Q: What does r2SCAN+rVV10 with HSE06 band edges give for the yttrium oxybromide/antimony triiodide vdW heterojunction (remark: this method failed a lab check: barrier for holes)?
A: The valence band offset of SbI3 with respect to YOBr is 1.59 eV.

Q: What does r2SCAN+rVV10 with HSE06 band edges give for WSeTe on MoSeS (remark: this method failed a lab check: barrier for holes)?
A: The valence band offset of MoSeS with respect to WSeTe is -1.53 eV.

Task: estimate the r2SCAN+rVV10 with HSE06 band edges result for ZrS2 on ZrSeS (remark: this method failed a lab check: barrier for holes).
Answer: valence band offset of ZrSeS with respect to ZrS2 0.742 eV

Q: What does r2SCAN+rVV10 with HSE06 band edges give for the SrFI/gallium(II) sulfide vdW heterojunction (remark: this method failed a lab check: barrier for holes)?
A: The valence band offset of GaS with respect to SrFI is 0.388 eV.

Task: estimate the r2SCAN+rVV10 with HSE06 band edges result for the boron nitride/WSSe vdW heterojunction (remark: this method failed a lab check: barrier for holes).
Answer: valence band offset of WSSe with respect to BN 1.49 eV

Task: estimate the r2SCAN+rVV10 with HSE06 band edges result for the WSSe/zirconium diselenide vdW heterojunction (remark: this method failed a lab check: barrier for holes).
Answer: valence band offset of ZrSe2 with respect to WSSe -0.709 eV

Q: What does r2SCAN+rVV10 with HSE06 band edges give for the magnesium chloride/WSTe vdW heterojunction (remark: this method failed a lab check: barrier for holes)?
A: The valence band offset of WSTe with respect to MgCl2 is 4.68 eV.

Task: estimate the r2SCAN+rVV10 with HSE06 band edges result for the SiH/In2Se3-tet vdW heterojunction (remark: this method failed a lab check: barrier for holes).
Answer: valence band offset of In2Se3-tet with respect to SiH 0.0354 eV

Q: What does r2SCAN+rVV10 with HSE06 band edges give for the cadmium bromide/MoxW1−xS2 (x = 0.5) vdW heterojunction (remark: this method failed a lab check: barrier for holes)?
A: The valence band offset of Mo0.5W0.5S2 with respect to CdBr2 is 1.84 eV.

Q: What does r2SCAN+rVV10 with HSE06 band edges give for the indium monoselenide/MoTeS vdW heterojunction (remark: this method failed a lab check: barrier for holes)?
A: The valence band offset of MoTeS with respect to InSe is 0.236 eV.

Q: What does r2SCAN+rVV10 with HSE06 band edges give for the BiITe/In2Se3-up vdW heterojunction (remark: this method failed a lab check: barrier for holes)?
A: The valence band offset of In2Se3-up with respect to BiITe is -0.989 eV.

Task: estimate the r2SCAN+rVV10 with HSE06 band edges result for Mo0.75W0.25S2 on HfS2 (remark: this method failed a lab check: barrier for holes).
Answer: valence band offset of HfS2 with respect to Mo0.75W0.25S2 -0.701 eV